First-principles data

With r²SCAN, we obtain for the (023) surface of Nb4BeC2 (Cmcm) a work function φ of 3.8 eV.

Calculations on the (131) surface of Hf₂Zn₃ (Cmcm) with r²SCAN yield a work function φ of 4.2 eV.

Calculations on the (100) surface of CaB2C4 (Amm2) with r²SCAN yield a work function φ of 2.6 eV.

Calculations on the (110) surface of B2 TiBe with GGA-PBEsol yield a work function φ of 4.1 eV.

With r²SCAN, we obtain for the (110) surface of Heusler ScAu₂In a work function φ of 4.2 eV.

Calculations on the (010) surface of CaB₂C₆ (Fmm2) with r2SCAN+rVV10 yield a work function φ of 2.5 eV.

Calculations on the (201) surface of D011 NiAl₃ (spin-paired calculation) with r²SCAN yield a work function φ of 4.4 eV.

Calculations on the (131) surface of Fe13Ge2 (P-1) with GGA-PBEsol yield a work function φ of 4.9 eV.